## amorphous SiO2 with 4.1 OH per nm², reaction O-H* + HfCpCl3 → O-Hf(C5H5)Cl2* + HCl (HfCpCl3 = trichloro(cyclopentadienyl)hafnium) at a full inhibitor layer of acetic acid (bound by AcOH + OH* → C2H3O2* + H2O; 3.4 per nm²), 1.45 nm² cell
r²SCAN+rVV10 results
remark: not checked against measurements; an unconfirmed saddle; one patch of a glass that a learned potential made; the slab has a lower form
TS energy relative to separated reactants: 0.63 eV
activation barrier from the adsorbed state: 1.55 eV
inhibitor-induced shift in transition-state energy (inhibited minus uninhibited surface, each at its best site): 1.04 eV